| Crystal | Symmetry | Theory | Remark | Result |
|---|---|---|---|---|
| VSc3O | No. 123 | DFT (r2SCAN) | - | formation energy from the elements -1.22 eV/atom |
| Pu4Cs3Br12 | No. 71 | r2SCAN+rVV10 | - | average volume per atom 40.2 A^3/atom |
| PtMgCa2Ba | No. 123 | DFT (r2SCAN) | - | volume-normalized absorption cross section of a small nanosphere in water (400–700 nm) 33 μm²/μm³; volume-normalized absorption cross section of a small nanosphere in water (700–1350 nm) 7.6 μm²/μm³ |
| Ga3Co3Ge | No. 166 | DFT (r2SCAN) | - | elastic constant C11 286 GPa; elastic constant C12 118 GPa; elastic constant C13 95.0 GPa; elastic constant C33 283 GPa; elastic constant C44 66.5 GPa; elastic constant C14 21.2 GPa |
| WRu7 | P-6m2 | DFT (r2SCAN) | - | orbital-resolved DOS at EF for W 5d (eV⁻¹ per W atom) 0.30; orbital-resolved DOS at EF for Ru 4d (eV⁻¹ per Ru atom) 0.74 |
| Al3PtZr2 | No. 166 | DFT (r2SCAN) | - | g(EF) 0.29 per eV per atom |
| RaUP2O8 | No. 15 | r2SCAN+U shifted to the HSE06 gap | - | optical absorption edge at 1 μm⁻¹ (direct transitions only) 3.71 eV; calculated energy difference ΔE (absorption onset minus band gap) 0.35 eV; optical absorption edge at 10 μm⁻¹ (direct transitions only) 6.20 eV; α_direct at λ = 589 nm 0.00 per μm; η_max of an ideal 0.5 μm thick solar cell (direct transitions only) 0.7 % |
| Hg3Cs2I8 | No. 8 | r2SCAN+rVV10 shifted to the HSE06 gap | - | static refractive index n(0) 2.11; clamped-ion dielectric permittivity ε(∞) 4.46; refractive index at 589 nm 2.27; static electronic birefringence 0.114; birefringence at 589 nm 0.154; optical absorption edge at 1 μm⁻¹ (direct transitions only) 2.66 eV |
| Y3Ir2In3 | P-62m | DFT (r2SCAN) | metallic, and in good metals electrons carry most of the heat | electronic heat conductivity λe at 300 K by the Wiedemann–Franz–Lorenz law 14 W/m-K; Pugh ratio (K/G) 2.35; P-wave velocity VP 3.99 km/s; shear-wave speed cs 2.08 km/s; average acoustic velocity 2.33 km/s; TD 244 K; minimum lattice thermal conductivity κ_min 0.56 W/m-K |
| FePd8Zn2 | Immm | r2SCAN with spin–orbit coupling | - | magnetocrystalline anisotropy constant 0.53 MJ/m³; magnetocrystalline anisotropy energy 0.54 meV per magnetic atom; anisotropy field Ba 4.1 T; magnetic hardness parameter κ 2.49; upper limit of the energy product 22 kJ/m³; spin magnetisation 0.33 T |
| Co2CaCP | No. 63 | DFT (r2SCAN) | - | EFG Vzz (Ca) 1.80 ×10²¹ V/m²; ηQ(Ca) 0.82; Ca quadrupolar coupling magnitude 1.78 MHz; highest zero-field quadrupole resonance frequency of the Ca nuclei 0.354 MHz; EFG Vzz (Co) 4.25 ×10²¹ V/m²; ηQ(Co) 0.20 |
| KYGeCl6 | P-31c | r2SCAN+rVV10 | - | formation energy from the elements -2.02 eV/atom |